Simulation summary

Within r2SCAN, Au2Hf4CN in P-3m1, No. 164 is found to have a number of electrons in occupied 2p states per N atom of 4.1 and a mean energy of the filled nitrogen 2p states measured from the Fermi level of -5.58 eV.